phenacite-type Li2MoO4, neutral missing O atom, O-rich limit / DFT-r2SCAN / E_f: 5.29 eV
Na2ZnH2Te (space group Pmmn), neutral Zn vacancy, Zn-rich / r2SCAN+rVV10 / E_f: 0.75 eV